Simulation summary

Cs1 K1 Mg1 Te2 (space group C2/m) by DFT (r2SCAN) => mean distance from K to its 3 nearest neighbours 3.372 Å